cubic HoPt$_4$In [F$\bar{4}$3m] | r2SCAN meta-GGA | ε$_2$ at 3 eV excluding the intraband (Drude) term: 15 | ε$_2$ at 5 eV excluding the intraband (Drude) term: 7.3
cubic RuRhZnGe [F$\bar{4}$3m] | r2SCAN meta-GGA | ε$_2$ at 3 eV excluding the intraband (Drude) term: 10 | ε$_2$ at 5 eV excluding the intraband (Drude) term: 6.8
tetragonal BaSrGa$_2$ [P4/mmm] | r2SCAN meta-GGA | ε$_2$ at 3 eV excluding the intraband (Drude) term: 6.1 | ε$_2$ at 5 eV excluding the intraband (Drude) term: 4.4
La4IrPTe2 [P2/m] | r²SCAN+rVV10 | ε$_2$ at 3 eV excluding the intraband (Drude) term: 10 | ε$_2$ at 5 eV excluding the intraband (Drude) term: 9.7
orthorhombic CaSn$_5$ [Cmmm] | r2SCAN meta-GGA | ε$_2$ at 3 eV excluding the intraband (Drude) term: 10 | ε$_2$ at 5 eV excluding the intraband (Drude) term: 3.7
tetragonal La$_2$PtIn$_8$ [P4/mmm] | r2SCAN meta-GGA | ε$_2$ at 0.5 eV excluding the intraband (Drude) term: 74 | ε$_2$ at 0.75 eV excluding the intraband (Drude) term: 49 | ε$_2$ at 1 eV excluding the intraband (Drude) term: 38 | ε$_2$ at 1.25 eV excluding the intraband (Drude) term: 34 | ε$_2$ at 1.5 eV excluding the intraband (Drude) term: 30 | ε$_2$ at 2 eV excluding the intraband (Drude) term: 26
rhombohedral BaPtCuZn [R3m] | r2SCAN meta-GGA | ε$_2$ at 0.5 eV excluding the intraband (Drude) term: 82 | ε$_2$ at 0.75 eV excluding the intraband (Drude) term: 44 | ε$_2$ at 1 eV excluding the intraband (Drude) term: 27 | ε$_2$ at 1.25 eV excluding the intraband (Drude) term: 19 | ε$_2$ at 1.5 eV excluding the intraband (Drude) term: 11 | ε$_2$ at 2 eV excluding the intraband (Drude) term: 10
orthorhombic Pt$_2$CuSn [Pmmn] | r2SCAN meta-GGA | ε$_2$ at 0.5 eV excluding the intraband (Drude) term: 34 | ε$_2$ at 0.75 eV excluding the intraband (Drude) term: 13 | ε$_2$ at 1 eV excluding the intraband (Drude) term: 9.7 | ε$_2$ at 1.25 eV excluding the intraband (Drude) term: 10 | ε$_2$ at 1.5 eV excluding the intraband (Drude) term: 9.5 | ε$_2$ at 2 eV excluding the intraband (Drude) term: 11
hexagonal BaPd$_4$In$_6$ [P$\bar{6}$m2] | r2SCAN meta-GGA | ε$_2$ at 3 eV excluding the intraband (Drude) term: 8.0 | ε$_2$ at 5 eV excluding the intraband (Drude) term: 5.2
cubic VMnPtGa [F$\bar{4}$3m] | r2SCAN meta-GGA | ε$_2$ at 3 eV excluding the intraband (Drude) term: 15 | ε$_2$ at 5 eV excluding the intraband (Drude) term: 5.8
Ba4PdAu2 [C2/m] | r2SCAN meta-GGA | ε$_2$ at 3 eV excluding the intraband (Drude) term: 4.3 | ε$_2$ at 5 eV excluding the intraband (Drude) term: 4.0
orthorhombic Cr$_3$Rh$_3$Ir$_2$ [Immm] | r2SCAN meta-GGA | ε$_2$ at 0.5 eV excluding the intraband (Drude) term: 117 | ε$_2$ at 0.75 eV excluding the intraband (Drude) term: 95 | ε$_2$ at 1 eV excluding the intraband (Drude) term: 72 | ε$_2$ at 1.25 eV excluding the intraband (Drude) term: 56 | ε$_2$ at 1.5 eV excluding the intraband (Drude) term: 46 | ε$_2$ at 2 eV excluding the intraband (Drude) term: 34
cubic HfFe$_4$Zn [F$\bar{4}$3m] | r2SCAN meta-GGA | ε$_2$ at 0.5 eV excluding the intraband (Drude) term: 78 | ε$_2$ at 0.75 eV excluding the intraband (Drude) term: 88 | ε$_2$ at 1 eV excluding the intraband (Drude) term: 47 | ε$_2$ at 1.25 eV excluding the intraband (Drude) term: 38 | ε$_2$ at 1.5 eV excluding the intraband (Drude) term: 30 | ε$_2$ at 2 eV excluding the intraband (Drude) term: 19
tetragonal YNi$_4$In$_8$ [I4/mmm] | r2SCAN meta-GGA | ε$_2$ at 0.5 eV excluding the intraband (Drude) term: 61 | ε$_2$ at 0.75 eV excluding the intraband (Drude) term: 46 | ε$_2$ at 1 eV excluding the intraband (Drude) term: 37 | ε$_2$ at 1.25 eV excluding the intraband (Drude) term: 24 | ε$_2$ at 1.5 eV excluding the intraband (Drude) term: 21 | ε$_2$ at 2 eV excluding the intraband (Drude) term: 25
monoclinic Ag$_2$Au$_3$Ga [C2/c] | r2SCAN meta-GGA | ε$_2$ at 0.5 eV excluding the intraband (Drude) term: 109 | ε$_2$ at 0.75 eV excluding the intraband (Drude) term: 63 | ε$_2$ at 1 eV excluding the intraband (Drude) term: 36 | ε$_2$ at 1.25 eV excluding the intraband (Drude) term: 24 | ε$_2$ at 1.5 eV excluding the intraband (Drude) term: 17 | ε$_2$ at 2 eV excluding the intraband (Drude) term: 7.1
CaIrP [P213] | r2SCAN meta-GGA | ε$_2$ at 3 eV excluding the intraband (Drude) term: 12 | ε$_2$ at 5 eV excluding the intraband (Drude) term: 5.1
tetragonal Sc$_2$ZnSn$_2$ [P4/mbm] | r2SCAN meta-GGA | ε$_2$ at 3 eV excluding the intraband (Drude) term: 14 | ε$_2$ at 5 eV excluding the intraband (Drude) term: 8.9
rhombohedral RhPt [R$\bar{3}$m] | r2SCAN meta-GGA | ε$_2$ at 3 eV excluding the intraband (Drude) term: 13 | ε$_2$ at 5 eV excluding the intraband (Drude) term: 3.9
tetragonal LaScCo$_4$B$_4$ [P4/mmm] | r2SCAN meta-GGA | ε$_2$ at 0.5 eV excluding the intraband (Drude) term: 40 | ε$_2$ at 0.75 eV excluding the intraband (Drude) term: 59 | ε$_2$ at 1 eV excluding the intraband (Drude) term: 45 | ε$_2$ at 1.25 eV excluding the intraband (Drude) term: 28 | ε$_2$ at 1.5 eV excluding the intraband (Drude) term: 22 | ε$_2$ at 2 eV excluding the intraband (Drude) term: 20
ScNiZn2 [Cmcm] | r2SCAN meta-GGA | ε$_2$ at 3 eV excluding the intraband (Drude) term: 12 | ε$_2$ at 5 eV excluding the intraband (Drude) term: 6.4
Na2ZnSn3 [Cm] | r2SCAN meta-GGA | ε$_2$ at 3 eV excluding the intraband (Drude) term: 17 | ε$_2$ at 5 eV excluding the intraband (Drude) term: 4.4
monoclinic SrAs$_2$P [C2/m] | r2SCAN meta-GGA | ε$_2$ at 0.5 eV excluding the intraband (Drude) term: 1.1 | ε$_2$ at 0.75 eV excluding the intraband (Drude) term: 1.0 | ε$_2$ at 1 eV excluding the intraband (Drude) term: 1.8 | ε$_2$ at 1.25 eV excluding the intraband (Drude) term: 3.9 | ε$_2$ at 1.5 eV excluding the intraband (Drude) term: 4.5 | ε$_2$ at 2 eV excluding the intraband (Drude) term: 6.7
HoNi4As2 [P42/mnm] | r2SCAN meta-GGA | ε$_2$ at 3 eV excluding the intraband (Drude) term: 9.7 | ε$_2$ at 5 eV excluding the intraband (Drude) term: 8.7
BaZnIn2Al [I-4m2] | r2SCAN meta-GGA | ε$_2$ at 0.5 eV excluding the intraband (Drude) term: 52 | ε$_2$ at 0.75 eV excluding the intraband (Drude) term: 20 | ε$_2$ at 1 eV excluding the intraband (Drude) term: 17 | ε$_2$ at 1.25 eV excluding the intraband (Drude) term: 17 | ε$_2$ at 1.5 eV excluding the intraband (Drude) term: 19 | ε$_2$ at 2 eV excluding the intraband (Drude) term: 26
tetragonal TaRh$_8$ [I4/mmm] | r2SCAN meta-GGA | ε$_2$ at 3 eV excluding the intraband (Drude) term: 27 | ε$_2$ at 5 eV excluding the intraband (Drude) term: 6.1
tetragonal LaRh$_2$IrB [P4/mmm] | r2SCAN meta-GGA | ε$_2$ at 0.5 eV excluding the intraband (Drude) term: 18 | ε$_2$ at 0.75 eV excluding the intraband (Drude) term: 12 | ε$_2$ at 1 eV excluding the intraband (Drude) term: 8.4 | ε$_2$ at 1.25 eV excluding the intraband (Drude) term: 16 | ε$_2$ at 1.5 eV excluding the intraband (Drude) term: 26 | ε$_2$ at 2 eV excluding the intraband (Drude) term: 21
hexagonal La$_3$CuAu$_2$In$_3$ [P$\bar{6}$2m] | r2SCAN meta-GGA | ε$_2$ at 3 eV excluding the intraband (Drude) term: 11 | ε$_2$ at 5 eV excluding the intraband (Drude) term: 6.9
tetragonal AcZnAl$_3$ [I4mm] | r2SCAN meta-GGA | ε$_2$ at 0.5 eV excluding the intraband (Drude) term: 73 | ε$_2$ at 0.75 eV excluding the intraband (Drude) term: 42 | ε$_2$ at 1 eV excluding the intraband (Drude) term: 39 | ε$_2$ at 1.25 eV excluding the intraband (Drude) term: 38 | ε$_2$ at 1.5 eV excluding the intraband (Drude) term: 30 | ε$_2$ at 2 eV excluding the intraband (Drude) term: 30
La8PtCu2 [C2/m] | r2SCAN meta-GGA | ε$_2$ at 3 eV excluding the intraband (Drude) term: 8.1 | ε$_2$ at 5 eV excluding the intraband (Drude) term: 5.9
tetragonal CaLa$_4$Au$_5$ [P4/mmm] | r2SCAN meta-GGA | ε$_2$ at 0.5 eV excluding the intraband (Drude) term: 60 | ε$_2$ at 0.75 eV excluding the intraband (Drude) term: 41 | ε$_2$ at 1 eV excluding the intraband (Drude) term: 25 | ε$_2$ at 1.25 eV excluding the intraband (Drude) term: 18 | ε$_2$ at 1.5 eV excluding the intraband (Drude) term: 14 | ε$_2$ at 2 eV excluding the intraband (Drude) term: 14
rhombohedral LaIrSi$_2$ [R$\bar{3}$m] | r2SCAN meta-GGA | ε$_2$ at 3 eV excluding the intraband (Drude) term: 11 | ε$_2$ at 5 eV excluding the intraband (Drude) term: 8.4
tetragonal Y$_2$Ni$_3$PtGa$_4$ [P$\bar{4}$m2] | r2SCAN meta-GGA | ε$_2$ at 3 eV excluding the intraband (Drude) term: 9.2 | ε$_2$ at 5 eV excluding the intraband (Drude) term: 7.4